Calculated properties

Pd2InCu3 (P4/mmm), on the lattice of Pd2AgCu3 / DFT-r2SCAN / ρλ figure of merit for c-axis transport: 10.10 10⁻¹⁶ Ω m²
Y2Pt3Cu (R-3m), on the lattice of Y2Ru3Cu / DFT-PBEsol / ρλ figure of merit for c-axis transport: 10.07 10⁻¹⁶ Ω m²
SrPtAl₂Si (I4mm, tetragonal) / DFT-r2SCAN / ρλ figure of merit for c-axis transport: 20.40 10⁻¹⁶ Ω m²
BaRuGa3 (I4mm) / DFT-r2SCAN / ρλ figure of merit for c-axis transport: 31.75 10⁻¹⁶ Ω m²